Cl/Si(100)-(2×1) (1 ML, one Cl per dimer atom), C atom (in C4H10AlO; bonded to H, O and 2 C) of reacted AlMe2(OiPr) (split into C4H10AlClO (with Cl from the slab, with no bond to the surface) and CH3 (on Si)), adsorption density 0.85 nm⁻² | HSE06 ΔSCF on r2SCAN+rVV10 geometries (remark: its lab check passed, but had no case like this; other products may be lower) | core-level C 1s binding energy (from the vacuum level of the adsorbate-free surface, calibrated to one measured line): 291.21 eV
antipolar orthorhombic (Pbca) HfO2 with Nd on 18.8% of the cation sites and compensating vacancies on 4.69% of the O sites, stress-free, one quasi-random Hf26Nd6O61 cell | r2SCAN+rVV10 (remark: not checked against measurements; the antipolar phase is strongly distorted) | shortest edge of the pseudocubic cell: 5.120 Å | middle edge of the pseudocubic cell: 5.162 Å | longest edge of the pseudocubic cell: 5.246 Å
amorphous InGaZnO4 (a-InGaZnO4), O atom (bonded to 2 In and 1 Zn; 2.37 Å from the defect) at interstitial H (charge +1; as a hydroxyl; nearest metals Zn at 2.3 Å, Zn at 2.5 Å, In at 2.5 Å, In at 2.6 Å and In at 2.8 Å) | r²SCAN (remark: not checked against measurements; a learned potential made the glass; without the cell's charged background, about 0.2 eV higher per unit of positive charge; with the core hole its sign may differ) | initial-state O 1s binding-energy shift (relative to its element's mean in the defect-free film): -0.48 eV | initial-state O 1s binding-energy shift (relative to the same atom without the defect): 0.03 eV
dehydrated a-SiO2 (strained, exposed Si sites, 1.4 free OH nm⁻²), C atom (in CH3; bonded to 3 H, and to Si of the surface) of reacted AlMe3 (split into C2H6Al (on O) and CH3 (on Si)), adsorption density 0.69 nm⁻² | HSE06 ΔSCF on r2SCAN+rVV10 geometries (remark: its lab check passed, but had no case like this; one small patch, and a learned potential made the glass; the surface is metastable, as it has a lower form; other products may be lower) | core-level C 1s binding energy (from the vacuum level of the adsorbate-free surface, calibrated to one measured line): 290.49 eV